wurtzite BeTe in P63mc; PET-MAD-S 1.6 (machine-learned potential); volume: 22.7 Å^3/atom
CsHO in Cmc2_1, no. 36; DFT (LDA); volume: 15.7 Å^3/atom
WMo2 in P-1, +3% biaxial strain in the (010) plane; EAM (force field); volume: 16.3 Å^3/atom
ZrAuZn4 in P6/mmm; r²SCAN+SOC; volume: 15.9 Å^3/atom